First-principles data

We ran PBEsol on cubic perovskite CsSnBr3 (remark: doubtful: the gap is so narrow that the bands may be inverted) and found that its electron effective mass m* is 0.06 m0.
We ran PBEsol+D3 on monoclinic ordered Sn0.5Si0.5O2 [P2, no. 3] (uniaxial [010] strain of -2%) and found that its electron effective mass m* is 0.46 m0.
When cubic MgCdGa4O8 [F-43m, no. 216] (uniaxial [110] strain of +2%) is calculated with AM05, the electron effective mass m* is 0.24 m0.
When pyrite-type SnO2 is calculated with PBEsol, the electron effective mass m* is 0.09 m0. In experiments on SnO2 (P42/mnm), the electron mass is 0.3 m_e (density-of-states).
When rhombohedral ordered Sn0.125Si0.875C [R3m, no. 160] ((0001)-plane biaxial strain: +1%) is calculated with GFN1-xTB (tight binding), the electron effective mass m* is 0.81 m0.
We ran TASK on YSi2NbO8 [I-4m2] (remark: doubtful) and found that its electron effective mass m* is 2.83 m0.
We ran rSCAN on monoclinic Sn3S2Se [C2/m, no. 12] and found that its electron effective mass m* is 0.22 m0.
We ran LDA on SnZnO2 [P4mm] (remark: doubtful) and found that its electron effective mass m* is 0.33 m0.
When cubic SiO2 [P213, no. 198] (uniaxial [110] strain of -1.2%) is calculated with PBEsol, the electron effective mass m* is 0.55 m0. Measurements on SiO2 (amorphous) find an electron mass of 0.5 m_e (film, tunnelling effective mass, thermally grown thin oxide, Fowler-Nordheim tunnelling).
When tetragonal Zr2GeSiO8 [P-4m2, no. 115] ((100) biaxial strain, ε∥ = +3%, ε⊥ = 0) is calculated with PBEsol, the electron effective mass m* is 0.96 m0.
When tetragonal ScNbO4 [P-4m2, no. 115] is calculated with PBE (remark: doubtful), the electron effective mass m* is 0.63 m0.
When rhombohedral ZnGeTi2O6 [R3, no. 146] ((0001)-plane biaxial strain: -2%) is calculated with mBJ (remark: doubtful), the electron effective mass m* is 3.24 m0.
We ran PBE on monoclinic K4Na4SiGe3As8 [C2, no. 5] ((001)-plane biaxial strain: -1.2%) (remark: doubtful) and found that its electron effective mass m* is 1.00 m0.
We ran rev-vdW-DF2 on monoclinic Pb3SnO4 [Pm, no. 6] ((001)-plane biaxial strain: +1%) (remark: doubtful: the k-points may have missed a band edge, or a crossing of bands) and found that its electron effective mass m* is 0.44 m0.
When SrHfC3N6 [R3] is calculated with LDA (remark: doubtful), the electron effective mass m* is 1.73 m0.
When cubic PbTiO3 [Pm-3m] is calculated with RPBE (remark: doubtful), the electron effective mass m* is 0.73 m0.
When rhombohedral Sn3TeSe3S2 [R3, no. 146] is calculated with r2SCAN, the electron effective mass m* is 0.40 m0.
When tetragonal GaBP2 [P-4m2, no. 115] is calculated with PBEsol (remark: doubtful: the gap is so narrow that the bands may be inverted), the electron effective mass m* is 0.25 m0.
We ran PBEsol on rhombohedral InGaAl2O6 [R3, no. 146] ((10-10)-plane biaxial strain: -3.6%) and found that its electron effective mass m* is 0.32 m0.
When rhombohedral Na2Hf3Cl8 [R3m, no. 160] ((11-20)-plane biaxial strain: +3%) is calculated with r2SCAN, the electron effective mass m* is 1.17 m0.
We ran r2SCAN on cubic In2Sn2O7 [Fd-3m, no. 227] and found that its electron effective mass m* is 0.18 m0.
We ran WC on monoclinic InS [C2/m, no. 12] and found that its electron effective mass m* is 0.26 m0. Experimentally, InS (orthorhombic, Pnnm) has an electron mass of 0.4 m_e.
We ran PBEsol on GeSi3O8 [C2] (+1.2% biaxial strain in the (001) plane) and found that its electron effective mass m* is 0.60 m0.
When Cs2NaAlCl6 [Fm-3m] (-3% biaxial strain in the (001) plane, other dimensions held) is calculated with PBE+D3(BJ), the electron effective mass m* is 0.44 m0.